crystal & system & theory & remark & q_Bader(C) with the core hole (hole charge included) [e] & number of electrons gained by the adsorbate on core-hole formation from Bader analysis, which overestimates the charge transfer \\
\hline
fully NH-covered TiN(111), with NH on the N sites that continue the bulk lattice & C atom (bonded to 3 H and C; one of 2 alike) of intact adsorbed AlMe2(OiPr), adsorption density 1.08 nm⁻² & r²SCAN on r²SCAN+rVV10 geometries & an idealized termination; the hole is probably overscreened in this small cell & -1.12 & 0.37 \\